According to DFT-r2SCAN, LaLuTa2O8 (space group P2) has a calculated min. direct gap of 4.622 eV. At the MACE-MPA-0 (machine-learned potential) level, TiMoN2 (space group P4/mmm) (remark: without LO-TO splitting) shows a highest optical phonon frequency at Γ of 424 cm^-1.